Relaxed structures from a DFT study of these cases:
- the reaction In(CH3COO)* + F* + CH3COOH(g) → In(CH3COO)2* + HF(g) at a top In atom (originally bonded to 3 O and 3 F) on fluorinated bixbyite In2O3(111), with 3.4 F per nm²
- the reaction In(CH3COO)2* + F* → In vacancy + InF(CH3COO)2(g) at a top In atom (originally bonded to 3 O and 3 F) on fluorinated bixbyite In2O3(111), with 3.4 F per nm²
- the reaction In* + 3 F* → In vacancy + InF3(g) at a top In atom (originally bonded to 3 O and 3 F) on fluorinated bixbyite In2O3(111), with 3.4 F per nm²
- the reaction In* + 3 F* + 2 CH3COOH(g) → In vacancy + InF(CH3COO)2(g) + 2 HF(g) at a top In atom (originally bonded to 3 O and 3 F) on fluorinated bixbyite In2O3(111), with 3.4 F per nm²
- a top In atom (originally bonded to 3 O and 3 F) carrying 1 CH3COO (the surface has 1 F fewer) on fluorinated bixbyite In2O3(111), with 3.4 F per nm²
- a top In atom (originally bonded to 3 O and 3 F) carrying 2 CH3COO (the surface has 2 F fewer) on fluorinated bixbyite In2O3(111), with 3.4 F per nm²

They can include metastable forms and reference structures, such as a clean host or a free molecule. Learned potentials proposed many of the starting structures, and made any amorphous part.

A slab (4 C, 10 F, 6 H, 48 In and 70 O atoms), relaxed in r2SCAN+rVV10 with the first 43 atoms held:
138
Lattice="14.3236 0 0 -7.1618 12.4046 0 0 0 27.5" pbc="T T F"
F 4.151 0.143 6.001
F 12.12 3.526 6
F 5.206 8.733 6
F -0.077 6.39 6.285
F 1.662 9.144 6.285
F -1.592 9.274 6.285
O 3.451 6.006 6.653
O -3.689 6.41 6.653
O 0.23 12.391 6.653
O 8.844 3.03 6.839
O 5.36 3.228 6.839
O 7.274 6.145 6.839
O 10.521 0.148 6.889
O 2.026 3.216 6.889
O 8.93 9.039 6.889
In -1.907 5.341 7.19
In 3.485 8.084 7.189
In -1.586 11.382 7.19
In 3.672 1.929 7.34
In 7.034 1.99 7.258
In 10.812 2.217 7.339
In 9.079 5.097 7.258
In 5.366 5.315 7.258
In 6.993 8.256 7.339
In -0.003 8.269 7.433
In 1.715 5.209 7.535
In -3.512 8.311 7.535
In 1.789 11.287 7.535
In 0.351 2.24 7.654
In -5.401 10.977 7.653
In 5.042 11.591 7.654
O 1.878 0.639 7.798
O 12.827 1.309 7.797
O 6.772 10.455 7.797
O -0.246 4.362 8.107
O 3.502 10.012 8.106
O -3.265 10.432 8.107
O 5.278 0.785 8.201
O 11.001 4.179 8.202
O 5.2 7.438 8.201
O -1.668 7.31 8.318
O 1.661 7.307 8.317
O -0.001 10.191 8.318
O 7.311 2.241 9.324
O 5.447 4.948 9.326
O 8.725 5.214 9.325
O 10.548 1.846 9.527
O 3.483 2.341 9.54
O 7.452 8.224 9.539
O 1.941 4.873 9.711
O -3.911 8.293 9.719
O 1.965 11.646 9.702
O 0.287 2.022 9.828
O -5.567 11.151 9.845
O 5.269 11.64 9.828
In 12.53 1.349 10.126
In 2.054 0.889 10.172
In 5.415 1.287 10.206
In 10.493 4.05 10.202
In 5.574 7.073 10.207
In 6.892 10.186 10.178
In 0.02 4.125 10.329
In 7.164 4.133 10.348
In -3.606 10.332 10.336
In 3.575 10.338 10.307
In 8.753 1.2 10.457
In 3.829 4.221 10.469
In 1.782 6.924 10.473
In 8.901 6.983 10.47
In -2.055 7.396 10.477
In 0.261 10.491 10.469
O -0.298 6.223 10.783
O 1.888 9.034 10.773
O -1.632 9.553 10.799
O -1.922 3.398 10.92
O 5.199 9.052 10.943
O -3.276 12.374 10.942
O 6.862 0.045 11.126
O 10.847 5.924 11.123
O 3.772 6.442 11.119
O 5.61 3.046 11.369
O 8.886 3.317 11.368
O 7.007 6.025 11.362
O 12.61 0.935 12.242
O 1.642 1.05 12.317
O 7.217 10.479 12.359
O 9.113 0.824 12.453
O 3.35 4.11 12.47
O 9.043 7.453 12.476
O 3.617 10.66 12.497
O 0.264 3.892 12.574
O -3.939 10.249 12.601
O 1.486 6.992 12.779
O -1.844 7.62 12.791
O 0.363 10.21 12.821
In -0.331 6.019 12.969
In 2.1 9.094 12.96
In -1.787 9.684 12.984
In 3.521 -0.001 13.094
In 14.298 0.026 13.106
In -1.76 3.057 13.064
In 5.362 9.401 13.109
In 3.545 6.093 13.315
In 10.666 6.298 13.318
In 0.165 12.4 13.319
In 10.834 0.173 13.426
In 8.948 2.935 13.448
In 5.29 3.183 13.448
In 7.295 6.242 13.443
In 1.979 2.994 13.534
In 8.746 9.2 13.535
O -2 5.041 13.768
O 3.776 8.159 13.764
O -1.779 11.615 13.774
O 7.066 2.093 13.887
O 8.969 5.017 13.868
O 5.49 5.232 13.878
O 3.764 1.867 13.992
O 10.86 2.246 14.005
O 6.872 8.23 13.963
F 5.482 11.458 14.31
O -0.546 1.726 14.515
F 2.286 4.969 14.642
F -4.01 7.949 14.647
F 1.965 11.907 14.645
O -5.496 12.06 14.587
O -5.54 10.061 15.55
C 0.029 2.17 15.587
O 1.177 2.641 15.562
C -5.369 11.29 15.621
H 3.126 0.084 16.729
H 12.64 2.697 16.69
C -0.768 2.12 16.847
C -4.958 11.93 16.905
H 13.237 1.092 17.032
H 1.457 0.262 17.204
H -0.208 2.516 17.688
H -4.82 11.187 17.684

A slab (4 C, 10 F, 6 H, 48 In and 70 O atoms), relaxed in r2SCAN+rVV10 with the first 43 atoms held:
138
Lattice="14.3236 0 0 -7.1618 12.4046 0 0 0 27.5" pbc="T T F"
F 4.151 0.143 6.001
F 12.12 3.526 6
F 5.206 8.733 6
F -0.077 6.39 6.285
F 1.662 9.144 6.285
F -1.592 9.274 6.285
O 3.451 6.006 6.653
O -3.689 6.41 6.653
O 0.23 12.391 6.653
O 8.844 3.03 6.839
O 5.36 3.228 6.839
O 7.274 6.145 6.839
O 10.521 0.148 6.889
O 2.026 3.216 6.889
O 8.93 9.039 6.889
In -1.907 5.341 7.19
In 3.485 8.084 7.189
In -1.586 11.382 7.19
In 3.672 1.929 7.34
In 7.034 1.99 7.258
In 10.812 2.217 7.339
In 9.079 5.097 7.258
In 5.366 5.315 7.258
In 6.993 8.256 7.339
In -0.003 8.269 7.433
In 1.715 5.209 7.535
In -3.512 8.311 7.535
In 1.789 11.287 7.535
In 0.351 2.24 7.654
In -5.401 10.977 7.653
In 5.042 11.591 7.654
O 1.878 0.639 7.798
O 12.827 1.309 7.797
O 6.772 10.455 7.797
O -0.246 4.362 8.107
O 3.502 10.012 8.106
O -3.265 10.432 8.107
O 5.278 0.785 8.201
O 11.001 4.179 8.202
O 5.2 7.438 8.201
O -1.668 7.31 8.318
O 1.661 7.307 8.317
O -0.001 10.191 8.318
O 7.311 2.242 9.323
O 5.447 4.948 9.326
O 8.725 5.215 9.325
O 10.547 1.847 9.527
O 3.482 2.341 9.54
O 7.452 8.225 9.54
O 1.941 4.872 9.711
O -3.911 8.293 9.719
O 1.965 11.646 9.702
O 0.287 2.021 9.829
O -5.567 11.151 9.845
O 5.269 11.641 9.828
In 12.53 1.349 10.125
In 2.053 0.888 10.173
In 5.414 1.287 10.206
In 10.492 4.05 10.201
In 5.574 7.074 10.207
In 6.892 10.186 10.179
In 0.019 4.125 10.329
In 7.164 4.133 10.348
In -3.605 10.332 10.336
In 3.575 10.338 10.307
In 8.752 1.2 10.457
In 3.829 4.22 10.469
In 1.783 6.924 10.473
In 8.901 6.984 10.47
In -2.055 7.396 10.477
In 0.262 10.49 10.469
O -0.298 6.223 10.783
O 1.889 9.034 10.773
O -1.632 9.552 10.799
O -1.922 3.399 10.92
O 5.199 9.052 10.942
O -3.277 12.374 10.945
O 6.861 0.044 11.124
O 10.847 5.924 11.124
O 3.772 6.442 11.119
O 5.61 3.046 11.368
O 8.885 3.318 11.368
O 7.007 6.025 11.362
O 12.605 0.938 12.242
O 1.641 1.048 12.319
O 7.215 10.482 12.36
O 9.11 0.824 12.452
O 3.351 4.11 12.47
O 9.044 7.455 12.476
O 3.618 10.661 12.497
O 0.263 3.891 12.573
O -3.938 10.248 12.601
O 1.487 6.992 12.778
O -1.843 7.619 12.791
O 0.364 10.21 12.819
In -0.33 6.018 12.969
In 2.101 9.095 12.96
In -1.786 9.683 12.983
In 14.291 0.031 13.105
In -1.764 3.059 13.063
In 5.363 9.402 13.109
In -3.644 12.398 13.099
In 3.546 6.092 13.315
In 10.666 6.298 13.318
In 0.163 12.4 13.318
In 10.831 0.174 13.426
In 8.944 2.936 13.447
In 5.288 3.181 13.448
In 7.294 6.243 13.443
In 1.978 2.992 13.53
In 8.749 9.201 13.536
O -1.999 5.042 13.77
O 3.777 8.159 13.764
O -1.778 11.614 13.77
O 7.064 2.092 13.888
O 8.968 5.018 13.868
O 5.49 5.231 13.879
O 3.762 1.863 13.99
O 10.855 2.247 14.004
O 6.873 8.231 13.963
F 5.481 11.462 14.313
O -0.555 1.736 14.521
F 2.285 4.97 14.64
F -4.008 7.948 14.648
F 1.962 11.904 14.643
O -5.525 12.051 14.591
C 0.022 2.198 15.584
O 1.181 2.641 15.557
O -5.558 10.052 15.552
C -5.463 11.289 15.635
H -1.591 2.953 16.694
C -0.789 2.222 16.836
H 2.529 0.419 16.856
H 13.046 1.258 16.983
C -5.265 11.943 16.963
H -6.242 12.279 17.322
H -0.185 2.502 17.694
H -4.861 11.236 17.682

A slab (4 C, 10 F, 6 H, 48 In and 70 O atoms), relaxed in r2SCAN+rVV10 with the first 43 atoms held:
138
Lattice="14.3236 0 0 -7.1618 12.4046 0 0 0 27.5" pbc="T T F"
F 4.151 0.143 6.001
F 12.12 3.526 6
F 5.206 8.733 6
F -0.077 6.39 6.285
F 1.662 9.144 6.285
F -1.592 9.274 6.285
O 3.451 6.006 6.653
O -3.689 6.41 6.653
O 0.23 12.391 6.653
O 8.844 3.03 6.839
O 5.36 3.228 6.839
O 7.274 6.145 6.839
O 10.521 0.148 6.889
O 2.026 3.216 6.889
O 8.93 9.039 6.889
In -1.907 5.341 7.19
In 3.485 8.084 7.189
In -1.586 11.382 7.19
In 3.672 1.929 7.34
In 7.034 1.99 7.258
In 10.812 2.217 7.339
In 9.079 5.097 7.258
In 5.366 5.315 7.258
In 6.993 8.256 7.339
In -0.003 8.269 7.433
In 1.715 5.209 7.535
In -3.512 8.311 7.535
In 1.789 11.287 7.535
In 0.351 2.24 7.654
In -5.401 10.977 7.653
In 5.042 11.591 7.654
O 1.878 0.639 7.798
O 12.827 1.309 7.797
O 6.772 10.455 7.797
O -0.246 4.362 8.107
O 3.502 10.012 8.106
O -3.265 10.432 8.107
O 5.278 0.785 8.201
O 11.001 4.179 8.202
O 5.2 7.438 8.201
O -1.668 7.31 8.318
O 1.661 7.307 8.317
O -0.001 10.191 8.318
O 7.301 2.257 9.323
O 5.439 4.952 9.328
O 8.718 5.218 9.324
O 10.545 1.849 9.532
O 7.447 8.238 9.541
O 3.459 2.335 9.556
O 1.938 4.871 9.711
O -3.91 8.28 9.696
O 1.967 11.652 9.696
O -5.564 11.151 9.847
O 5.269 11.644 9.83
O 0.291 2.008 9.856
In 12.525 1.345 10.147
In 2.036 0.871 10.225
In 5.402 1.298 10.206
In 10.485 4.054 10.201
In 5.567 7.082 10.21
In 6.894 10.202 10.188
In 0.019 4.123 10.335
In -3.573 10.331 10.296
In 3.577 10.337 10.304
In 8.739 1.206 10.445
In 7.154 4.147 10.356
In 3.823 4.218 10.475
In 1.778 6.92 10.47
In 8.898 6.99 10.456
In -2.059 7.386 10.467
In 0.277 10.488 10.461
O -0.3 6.223 10.787
O 1.899 9.022 10.756
O -1.594 9.521 10.761
O -1.927 3.401 10.917
O 5.212 9.058 10.962
O -3.288 12.393 10.951
O 6.845 0.04 11.108
O 10.84 5.926 11.129
O 3.767 6.434 11.124
O 5.602 3.054 11.373
O 8.875 3.335 11.369
O 6.999 6.045 11.371
O 12.572 0.946 12.274
O 9.073 0.841 12.439
O -3.86 10.18 12.441
O 7.197 10.534 12.388
O 1.614 0.933 12.476
O 3.344 4.09 12.483
O 9.031 7.48 12.457
O 3.581 10.665 12.467
O 0.263 3.899 12.564
O 1.486 6.992 12.786
O -1.858 7.613 12.809
O 0.376 10.207 12.792
In 2.11 9.09 12.944
In -1.752 9.672 12.945
In -0.335 6.017 12.971
In 12.51 3.092 13.065
In 5.36 9.427 13.126
In -3.609 12.339 13.106
In 7.312 0.005 13.307
In 14.186 0.041 13.259
In 3.537 6.089 13.316
In 10.65 6.342 13.318
In 10.773 0.188 13.418
In 8.79 9.287 13.439
In 1.963 2.975 13.546
In 8.907 2.976 13.45
In 5.264 3.189 13.453
In 7.291 6.307 13.453
O -2.022 5.069 13.776
O 3.794 8.16 13.757
O -1.753 11.589 13.765
O 7.041 2.111 13.89
O 8.956 5.066 13.877
O 5.492 5.257 13.869
O 3.753 1.831 13.998
O 10.8 2.273 13.992
O 6.942 8.327 14.015
F 5.284 11.438 14.322
O -0.637 1.914 14.53
F 2.284 4.963 14.648
F -4.113 8.074 14.648
F 1.91 11.921 14.639
O -4.812 11.065 14.701
O -6.649 12.104 15.359
C -0.02 2.289 15.602
O 1.181 2.618 15.57
C -5.487 11.709 15.589
H 3.094 0.397 16.662
H -1.682 2.951 16.716
C -0.803 2.32 16.867
C -4.813 12.029 16.878
H 13.154 1.312 17.067
H -4.28 11.155 17.248
H 1.642 0.004 17.609
H -0.203 2.687 17.694

A slab (4 C, 10 F, 6 H, 48 In and 70 O atoms), relaxed in r2SCAN+rVV10 with the first 43 atoms held:
138
Lattice="14.3236 0 0 -7.1618 12.4046 0 0 0 27.5" pbc="T T F"
F 4.151 0.143 6.001
F 12.12 3.526 6
F 5.206 8.733 6
F -0.077 6.39 6.285
F 1.662 9.144 6.285
F -1.592 9.274 6.285
O 3.451 6.006 6.653
O -3.689 6.41 6.653
O 0.23 12.391 6.653
O 8.844 3.03 6.839
O 5.36 3.228 6.839
O 7.274 6.145 6.839
O 10.521 0.148 6.889
O 2.026 3.216 6.889
O 8.93 9.039 6.889
In -1.907 5.341 7.19
In 3.485 8.084 7.189
In -1.586 11.382 7.19
In 3.672 1.929 7.34
In 7.034 1.99 7.258
In 10.812 2.217 7.339
In 9.079 5.097 7.258
In 5.366 5.315 7.258
In 6.993 8.256 7.339
In -0.003 8.269 7.433
In 1.715 5.209 7.535
In -3.512 8.311 7.535
In 1.789 11.287 7.535
In 0.351 2.24 7.654
In -5.401 10.977 7.653
In 5.042 11.591 7.654
O 1.878 0.639 7.798
O 12.827 1.309 7.797
O 6.772 10.455 7.797
O -0.246 4.362 8.107
O 3.502 10.012 8.106
O -3.265 10.432 8.107
O 5.278 0.785 8.201
O 11.001 4.179 8.202
O 5.2 7.438 8.201
O -1.668 7.31 8.318
O 1.661 7.307 8.317
O -0.001 10.191 8.318
O 7.312 2.241 9.324
O 5.44 4.953 9.322
O 8.714 5.206 9.322
O 3.474 2.343 9.528
O 7.438 8.215 9.53
O 10.567 1.838 9.556
O 1.923 4.869 9.715
O -3.914 8.281 9.694
O 1.975 11.642 9.712
O 0.279 2.012 9.847
O -5.555 11.133 9.82
O 5.269 11.663 9.857
In 2.063 0.859 10.131
In 6.889 10.182 10.138
In 5.416 1.289 10.204
In 12.537 1.344 10.237
In 10.498 4.039 10.212
In 5.556 7.07 10.206
In -0.004 4.117 10.342
In 7.152 4.138 10.346
In -3.572 10.325 10.296
In 3.581 10.362 10.337
In 3.819 4.22 10.449
In 8.897 6.978 10.446
In 8.753 1.203 10.465
In 1.78 6.922 10.471
In -2.062 7.388 10.467
In 0.278 10.484 10.471
O -0.292 6.228 10.799
O 1.926 9.028 10.8
O -1.595 9.522 10.758
O 5.176 9.051 10.932
O -3.258 12.368 10.913
O -1.935 3.378 10.983
O 6.856 0.037 11.113
O 10.836 5.926 11.111
O 3.756 6.432 11.126
O 5.589 3.055 11.36
O 8.863 3.328 11.361
O 6.985 6.034 11.37
O 1.679 0.961 12.262
O 7.206 10.46 12.257
O 3.325 4.098 12.449
O 9.026 7.487 12.438
O 9.075 0.811 12.455
O 12.675 0.955 12.472
O -3.867 10.192 12.47
O 0.233 3.884 12.586
O 3.676 10.697 12.603
O 1.485 6.967 12.844
O -1.874 7.633 12.793
O 0.374 10.19 12.789
In -1.759 9.681 12.945
In -0.36 6.031 12.979
In 2.12 9.098 12.981
In 5.388 9.372 13.087
In -3.646 12.331 13.076
In 12.526 3.111 13.19
In -7.091 12.366 13.151
In 7.28 0.014 13.312
In 3.491 6.053 13.324
In 10.625 6.369 13.307
In 1.942 2.901 13.411
In 8.865 3.008 13.443
In 5.232 3.186 13.439
In 7.261 6.289 13.447
In 8.756 9.294 13.415
In 10.726 0.238 13.553
O -2.058 5.128 13.749
O 3.794 8.129 13.764
O -1.788 11.596 13.759
O 7.009 2.127 13.87
O 8.927 5.089 13.878
O 5.445 5.25 13.879
O 3.712 1.827 13.96
O 10.742 2.342 13.952
O 6.935 8.289 14.008
F -5.428 11.363 14.295
F -4.147 8.153 14.637
O 6.016 11.113 14.577
O 0.632 1.566 14.709
F 2.223 4.705 14.678
F 1.73 11.914 14.663
O -1.097 2.827 15.316
C -0.081 2.193 15.608
C 5.378 11.505 15.633
O 4.379 12.24 15.562
C 5.877 11.01 16.95
C 0.431 2.158 17.011
H 5.634 9.946 17.015
H 6.964 11.082 16.984
H 1.271 2.857 17.066
H 0.82 1.171 17.252
H -0.339 2.472 17.71
H 5.409 11.54 17.774

A molecule (4 C, 1 F, 6 H, 1 In and 4 O atoms), relaxed in r2SCAN+rVV10:
16
pbc="F F F"
In 0.368 0.742 0.805
F 0.988 1.986 2.16
O 0.206 1.65 -1.175
C 1.279 1.069 -1.532
C 1.845 1.3 -2.893
O 1.88 0.307 -0.71
H 1.062 1.585 -3.589
H 2.559 2.123 -2.822
H 2.381 0.419 -3.234
O -0.015 -1.257 1.598
C -1.266 -1.034 1.566
C -2.226 -2.061 2.063
O -1.69 0.084 1.13
H -3.194 -1.943 1.586
H -1.825 -3.06 1.91
H -2.351 -1.909 3.137
